{"formula": "Cu2ZnGe0.5Sn0.5S4", "sg": "I-42m", "case": "random alloy", "xc": "HSE", "E_g to the CB edge at the BZ-boundary k-point (0.5, 0.5, 0) [eV]": 1.70}
{"formula": "4H-SiC", "sg": "P63mc", "case": "Sc on Si's site next to Sc on Si's site", "xc": "HSE", "trap level E_t − E_v (0/-) [eV]": 0.48, "trap depth E_c − E_t (0/-) [eV]": 2.66, "trap level E_t − E_v (-/2-) [eV]": 0.93, "trap depth E_c − E_t (-/2-) [eV]": 2.21}